Calculations on B trapped at a vacancy of Mo in cubic AlMo3 in Pm-3n with r²SCAN (remark: not checked against measurements) yield a log10 of the vacancy concentration per host atom required to trap 50% of the B at 100 °C of -45.5, a log10 of the vacancy concentration per host atom required to trap 50% of the B at 400 °C of -25.7 and a log10 of the vacancy concentration per host atom required to trap 50% of the B at 800 °C of -16.6.
Calculations on B trapped at a vacancy in cubic vanadium (V) in Im-3m with r²SCAN (remark: not checked against measurements; run without spin, though r2SCAN would give the crystal moments) yield a log10 of the vacancy concentration per host atom required to trap 50% of the B at 100 °C of -32.1, a log10 of the vacancy concentration per host atom required to trap 50% of the B at 400 °C of -18.0 and a log10 of the vacancy concentration per host atom required to trap 50% of the B at 800 °C of -11.5.
Calculations on B trapped at a vacancy of V in cubic vanadium carbide (VC) in Fm-3m with r²SCAN (remark: not checked against measurements; run without spin, though r2SCAN would give the crystal moments; the lone vacancy reconstructs, with host C displaced off the lattice sites) yield a log10 of the vacancy concentration per host atom required to trap 50% of the B at 100 °C of -35.7, a log10 of the vacancy concentration per host atom required to trap 50% of the B at 400 °C of -20.0 and a log10 of the vacancy concentration per host atom required to trap 50% of the B at 800 °C of -12.7.
Calculations on B trapped at a vacancy of Al in cubic platinum dialuminide (PtAl2) in Fm-3m with r²SCAN (remark: not checked against measurements; the lowest interstitial has a host atom off its site, which may take a high barrier to reach; in the undisturbed crystal it would dissolve less, bind to vacancies much more strongly and perhaps move faster) yield a log10 of the vacancy concentration per host atom required to trap 50% of the B at 100 °C of -14.8, a log10 of the vacancy concentration per host atom required to trap 50% of the B at 400 °C of -8.4 and a log10 of the vacancy concentration per host atom required to trap 50% of the B at 800 °C of -5.4.
With RPBE on rescaled r2SCAN geometries, we obtain for B trapped at a vacancy of C in hexagonal AlTa2C in P6_3/mmc (remark: not checked against measurements; the lowest interstitial has a host atom off its site, which may take a high barrier to reach; in the undisturbed crystal it would dissolve less, bind to vacancies more strongly and perhaps move faster) a log10 of the vacancy concentration per host atom required to trap 50% of the B at 100 °C of -38.6, a log10 of the vacancy concentration per host atom required to trap 50% of the B at 400 °C of -21.3 and a log10 of the vacancy concentration per host atom required to trap 50% of the B at 800 °C of -13.3.